Calculated properties

Formula  Symmetry  System  Method  Result
KLi2DyI6  R3  -  r²SCAN+rVV10  volume 37 Å³/atom
cadmium tin antimonide (CdSnSb2)  No. 26  -  r²SCAN+rVV10  bulk modulus 44 GPa
lithium erbium sulfide (LiErS2)  No. 194  -  rev-vdW-DF2  volume 20 Å³/atom
nickel trifluoride (NiF3)  No. 225  -  r²SCAN+U  largest atomic moment 1.54 μB; magnetisation 0.23 T; lead of parallel spins over the best other order 29.9 meV per magnetic atom
CsV3Bi4Sb  P6/mmm  -  r2SCAN  volume 30 Å³/atom
sodium palladium fluoride (Na2PdF4)  No. 139  -  r²SCAN+rVV10  density 4.14 g/cm³; energy above competing phases 269 meV/atom; cohesive energy 3.55 eV/atom
Li3TaS4  I-42m  -  HSE06  computed least direct gap 4.02 eV; density 3.15 g/cm³; energy above competing phases 20 meV/atom
cadmium iron molybdenum oxide (CdFeMo2O8)  No. 3  -  r2SCAN  density 5.81 g/cm³; energy above competing phases 39 meV/atom; cohesive energy 5.21 eV/atom
Ir3TeIBr6  No. 160  -  r²SCAN+rVV10  net magnetic moment 0.0 μB/atom
yttrium chromium iodide (YCrI)  No. 164  double counting: following, kelvin: 600  PBEsol+DMFT at 600 K  magnetic ions' share of the states at the poorer edge of the gap by DMFT, taken as 0 if there is no gap or a wide band sets it 0.0 %
In6TeO12  No. 148  -  HSE06  net magnetic moment 0.0 μB/atom
YHfN2F  Pna21  -  HSE06  computed band gap 3.6 eV